Simulation summary

* C substituting for Si at the coincidence interface of Si-terminated NiSi2(111) with Ti-terminated TiN(111), substituting on the most open Si site, one solute atom per 0.88 nm², matched at 7:12 surface cells, rotated by 10.9°, TiN strained by -2.8% and -2.8%: DFT (r2SCAN) (remark: not checked against measurements; an idealized interface, with no sites tried inside the TiN) segregation energy from its most stable form, off the lattice sites beside an empty Si site, in bulk NiSi2 (negative if bound) -0.83 eV